According to PBE0, Cl on O's site next to a vacancy of Zn in wurtzite ZnO (P63mc) has an E_bind for (Cl_O-V_Zn)⁺¹ from Cl_O⁺¹ + V_Zn⁰ (positive means attraction) of 1.30 eV, an E_bind for (Cl_O-V_Zn)⁰ from Cl_O⁺¹ + V_Zn⁻¹ (positive means attraction) of 1.63 eV and an E_bind for (Cl_O-V_Zn)⁻¹ from Cl_O⁺¹ + V_Zn⁻² (positive means attraction) of 1.95 eV.

At the r2SCAN+rVV10 with HSE06 band edges level, N at the S position (NS) in ZrS2 (P63mc) (2a site, fractional coordinates 0, 0, 0.12, growth limit where the defect forms most readily) (remark: further charges may be stable) shows a formation energy in the +1 charge state with the Fermi level at the valence band maximum of 2.08 eV and a formation energy in the -1 charge state with the Fermi level at the valence band maximum of 2.16 eV.